First-principles data

K2H2VOF5 (C2/c), neutral V vacancy, 44-atom cell, from the pure elements
functional: r2SCAN+D3(BJ)
formation energy: 6.45 eV

orthorhombic AlB₂P₃ (Pmm2), neutral phosphorus vacancy (VP) (next to 4 B), relative to the pure elements, supercell of 48 atoms
functional: DFT (LDA)
remark: doubtful: it includes the strain energy of another functional's geometry
formation energy: 4.87 eV

hexagonal Sc₂Ni₃Si (P6₃/mmc), neutral nickel vacancy (VNi), relative to the pure elements, supercell of 36 atoms
functional: DFT (LDA)
remark: doubtful: it includes the strain energy of another functional's geometry
formation energy: 2.71 eV

monoclinic ordered WS₀.₂₅Te₁.₇₅ (Pm), neutral interstitial tungsten (Wᵢ), relative to the pure elements, supercell of 24 atoms
functional: MACE-MPA-0 (machine-learned potential)
remark: doubtful: it includes the strain energy of another functional's geometry
formation energy: 3.73 eV

rhombohedral Ca₂Pd₃Zn (R3̄m), neutral antisite palladium on the zinc sublattice (PdZn), relative to the pure elements, supercell of 24 atoms
functional: DFT (LDA)
remark: doubtful: it includes the strain energy of another functional's geometry
formation energy: 0.12 eV

Li4Sr3Ge2N6 (C2/m), neutral Ge vacancy, 45-atom cell, from the pure elements
functional: DFT-HSE06
remark: doubtful: it includes the strain energy of another functional's geometry
formation energy: 8.05 eV

Al2S3 (R-3), neutral Al vacancy (site 2 of 3), 70-atom cell, Al-rich
functional: DFT-HSE06
remark: doubtful: it includes the strain energy of another functional's geometry
formation energy: 7.83 eV

tetragonal Y₃TaPt₁₂ (P4/mmm), neutral antisite tantalum on the yttrium sublattice (TaY) (site 2 of 2), relative to the pure elements, supercell of 32 atoms
functional: PET-OMAD-S (machine-learned potential)
formation energy: 1.24 eV

monoclinic Ga₇As₃Sb₄ (Cm), neutral antisite antimony on the gallium sublattice (SbGa) (site 4 of 7), relative to the pure elements, supercell of 42 atoms
functional: r2SCAN+D3(BJ)
remark: doubtful: it includes the strain energy of another functional's geometry
formation energy: 1.80 eV

Cu4GaGe (C2/m), neutral Ga vacancy, 24-atom cell, from the pure elements
functional: r2SCAN+D3(BJ)-ATM+SOC
remark: doubtful: it includes the strain energy of another functional's geometry
formation energy: 1.55 eV

Sr2Ag2ZrS5 (C2/m), neutral Sr vacancy, 30-atom cell, from the pure elements
functional: rev-vdW-DF2
formation energy: 5.82 eV

triclinic MgPb₃Sn₂Te₆ (P1̄), neutral antisite tin on the tellurium sublattice (SnTe) (next to 2 Mg, 3 Pb and 1 Sn), relative to the pure elements, supercell of 36 atoms
functional: DFT-PBEsol
formation energy: 1.97 eV

rhombohedral Pb₂CdSnSe₄ (R3̄m), neutral selenium vacancy (VSe) (next to 3 Cd and 3 Pb), relative to the pure elements, supercell of 32 atoms
functional: mBEEF
remark: doubtful: it includes the strain energy of another functional's geometry
formation energy: 2.20 eV

rhombohedral ordered Si₀.₅Ge₀.₅ (R3), neutral germanium vacancy (VGe) (next to 4 Si), 32-atom simulation cell, Si-rich chemical potentials
functional: DFT-r2SCAN
formation energy: 2.15 eV

monoclinic Ti₃SiO₈ (P2/m), neutral titanium vacancy (VTi) (site 1 of 2), relative to the pure elements, supercell of 48 atoms
functional: AM05
remark: doubtful: it includes the strain energy of another functional's geometry
formation energy: 14.27 eV

tetragonal Rh₅NiS₈ (I4̄m2), neutral sulfur vacancy (VS) (next to 4 Rh), relative to the pure elements, supercell of 28 atoms
functional: MS-PBEl
remark: doubtful: it includes the strain energy of another functional's geometry
formation energy: 2.34 eV

monoclinic Sr₂CrNbO₆ (C2/m), neutral interstitial oxygen (Oᵢ), relative to the pure elements, supercell of 30 atoms
functional: DFT-PBEsol
remark: not the ground state
formation energy: 1.51 eV

orthorhombic Pt₂Cu₅Ge (Pbam), neutral antisite copper on the platinum sublattice (CuPt), relative to the pure elements, supercell of 32 atoms
functional: OFR2
remark: doubtful: it includes the strain energy of another functional's geometry
formation energy: 0.91 eV

monoclinic Hf₄Zr₃N₇ (C2/m), neutral hafnium vacancy (VHf) (site 2 of 2), relative to the pure elements, supercell of 42 atoms
functional: N12
remark: doubtful: it includes the strain energy of another functional's geometry
formation energy: 3.48 eV

monoclinic SrCu₁₂ (C2/m), neutral interstitial copper (Cuᵢ), 26-atom simulation cell, Cu-rich chemical potentials
functional: DFT-HSE06
remark: doubtful: it includes the strain energy of another functional's geometry
formation energy: 2.02 eV

rhombohedral Mg₂Ni₃B (R3̄m), neutral antisite boron on the nickel sublattice (BNi), relative to the pure elements, supercell of 24 atoms
functional: DFT-HSE06
remark: doubtful: it includes the strain energy of another functional's geometry
formation energy: 0.80 eV

trigonal HfTa₂Nb₃C₆ (P3m1), neutral tantalum vacancy (VTa) (site 1 of 2), relative to the pure elements, supercell of 48 atoms
functional: DFT-HSE06
remark: doubtful: it includes the strain energy of another functional's geometry
formation energy: 6.21 eV

tetragonal MnNi₁₄Sn (P4/mmm), neutral oxygen interstitial (Oᵢ), relative to the pure elements, supercell of 32 atoms
functional: DFT-r2SCAN
remark: doubtful
formation energy: 0.66 eV

rhombohedral SnGe₄Si₉ (R3m), neutral antisite silicon on the germanium sublattice (SiGe) (next to 1 Si and 3 Sn), relative to the pure elements, supercell of 42 atoms
functional: r2SCAN+SOC
remark: doubtful: it includes the strain energy of another functional's geometry
formation energy: 0.03 eV

trigonal Ta₅NbAs₃P₃ (P3m1), neutral oxygen interstitial (Oᵢ), relative to the pure elements, supercell of 36 atoms
functional: DFT-r2SCAN
formation energy: -2.30 eV

BaY2O4 (Fd-3m), neutral Ba vacancy, 28-atom cell, from the pure elements
functional: DFT-HSE06
remark: doubtful: it includes the strain energy of another functional's geometry
formation energy: 9.03 eV

AuAgSb (F-43m), neutral Sb vacancy, 24-atom cell, from the pure elements
functional: PET-OMAD-S (machine-learned potential)
formation energy: 1.84 eV

trigonal TaTi₅C₄Si₂ (P3̄m1), neutral silicon vacancy (VSi), relative to the pure elements, supercell of 48 atoms
functional: mBEEF
remark: doubtful: it includes the strain energy of another functional's geometry
formation energy: 2.12 eV

tetragonal ordered Hf₀.₅Zr₀.₅O₂ (I4₁md), neutral hafnium vacancy (VHf), relative to the pure elements, supercell of 24 atoms
functional: DFT-PBEsol
formation energy: 16.62 eV

TiMo3Se8 (Pmm2), neutral Ti-on-Mo antisite (site 3 of 3), 48-atom cell, from the pure elements
functional: r2SCAN+rVV10
formation energy: -0.62 eV

cubic Pa₃P₄ (I4̄3d), neutral hydrogen interstitial (Hᵢ), 28-atom simulation cell, Pa-rich chemical potentials
functional: DFT-r2SCAN
formation energy: 0.50 eV

orthorhombic InGa₅P₆ (Pmm2), neutral phosphorus vacancy (VP) (site 1 of 4), relative to the pure elements, supercell of 24 atoms
functional: SevenNet-0 (machine-learned potential)
formation energy: 2.51 eV